The (100) surface of Ti2VGe2 (P4/mbm) (13.1 Å film) was studied in DFT-PBEsol, where its net magnetic moment μ equals 0.18 μB per atom.
Within GAM, the tetragonal KNaEuNbO5(100) surface (P4/nmm) (film thickness 11.3 Å) is found to have a net magnetic moment μ of 0.67 μB per atom.